Calculated properties

[r2SCAN meta-GGA] Ni6GaGe (space group Fm-3m): reflectance at a wavelength of 450 nm = 61 %, reflectance at a wavelength of 550 nm = 70 %, reflectance at a wavelength of 633 nm = 69 %, reflectance at a wavelength of 650 nm = 69 %
[r2SCAN+U+rVV10] CsFe2PuCl8 (space group C2): energy above hull (E_hull) = 108 meV/atom, density ρ = 3.52 g cm⁻³, formation enthalpy with spin-orbit coupling = -1.714 eV atom⁻¹
[r2SCAN+rVV10] zirconium monochloride (space group P-3m1): dip position in the reflection spectrum = 700 nm, reflectivity at the dip wavelength = 37 %
[r2SCAN meta-GGA] MgAl4S7 (space group Pmn21): electron effective mass along a = 0.29 m0, electron m* (∥ b) = 0.47 m0, effective electron mass in the c direction = 0.53 m0